Calculated properties

According to r2SCAN+rVV10 on rescaled r2SCAN geometries, H migration by the interstitial mechanism in Pd2Si (P-62m) (remark: not checked against measurements) has a migration barrier for 3D diffusion without ZPE correction of 0.46 eV and a migration energy Em for three-dimensional diffusion including r2SCAN ZPE of 0.45 eV.

At the PBEsol on rescaled r2SCAN geometries level, F migration by the interstitial mechanism in Mo3Si (Pm-3n) (remark: not checked against measurements) shows a migration barrier for 3D diffusion without ZPE correction of 0.23 eV and a migration energy Em for three-dimensional diffusion including r2SCAN ZPE of 0.22 eV.

At the RPBE on rescaled r2SCAN geometries level, B_i diffusion in rhodium aluminide (Pm-3m, #221) (remark: not checked against measurements) shows a migration barrier for 3D diffusion without ZPE correction of 0.60 eV and a migration energy Em for three-dimensional diffusion including r2SCAN ZPE of 0.57 eV.

At the r2SCAN level, O_i diffusion in scandium trialuminide (Pm-3m, #221) (remark: not checked against measurements) shows a migration barrier for 3D diffusion without ZPE correction of 0.60 eV and an activation barrier for 3D migration including zero-point vibrational energy of 0.56 eV.

According to RPBE on rescaled r2SCAN geometries, Cl migration by the interstitial mechanism in Mo (Im-3m) (remark: not checked against measurements) has a migration barrier for 3D diffusion without ZPE correction of 0.13 eV and a migration energy Em for three-dimensional diffusion including r2SCAN ZPE of 0.11 eV.

According to r2SCAN on rescaled RPBE geometries, N_i diffusion in iron (Im-3m, #229) (ferromagnetic) (remark: the same calculation in RPBE missed its lab check on diffusivities; this functional tends to overestimate metals' moments) has a migration barrier for 3D diffusion without ZPE correction of 0.96 eV and a migration energy Em for three-dimensional diffusion including RPBE ZPE of 0.95 eV.

At the PBEsol on rescaled r2SCAN geometries level, H_i diffusion in diniobium nitride (P-31m, #162) (remark: not checked against measurements; reaching this path from the most stable site may cost more) shows a migration barrier for 3D diffusion without ZPE correction of 1.04 eV and a migration energy Em for three-dimensional diffusion including r2SCAN ZPE of 1.11 eV.

According to PBEsol on rescaled r2SCAN geometries, O_i diffusion in Ru2Al3 (I4/mmm, #139) (remark: not checked against measurements) has a migration barrier for 3D diffusion without ZPE correction of 2.26 eV and a migration energy Em for three-dimensional diffusion including r2SCAN ZPE of 2.24 eV.

According to RPBE on rescaled r2SCAN geometries, F_i diffusion in platinum dialuminide (Fm-3m, #225) (remark: not checked against measurements; a lower, broken-up form of the interstitial isn't counted; one hop wasn't confirmed by a DFT saddle, so a barrier may be higher; in at least one functional the barrier is too small to resolve) has a migration barrier for 3D diffusion without ZPE correction of 0.13 eV and a migration energy Em for three-dimensional diffusion including r2SCAN ZPE of 0.10 eV.

At the PBEsol on rescaled r2SCAN geometries level, Cl migration by the interstitial mechanism in Rh (Fm-3m) (remark: not checked against measurements; the small cell strains the interstitial, raising its energy; the small cell strains the saddle, raising its energy) shows a migration barrier for 3D diffusion without ZPE correction of 1.50 eV and a migration energy Em for three-dimensional diffusion including r2SCAN ZPE of 1.49 eV.

According to RPBE on rescaled r2SCAN geometries, O migration by the interstitial mechanism in HfN (Fm-3m) (remark: not checked against measurements) has a migration barrier for 3D diffusion without ZPE correction of 2.21 eV and a migration energy Em for three-dimensional diffusion including r2SCAN ZPE of 2.17 eV.

At the r2SCAN level, N_i diffusion in niobium metal (Im-3m, #229) (remark: this method missed its lab check on diffusivities) shows a migration barrier for 3D diffusion without ZPE correction of 1.46 eV and an activation barrier for 3D migration including zero-point vibrational energy of 1.43 eV.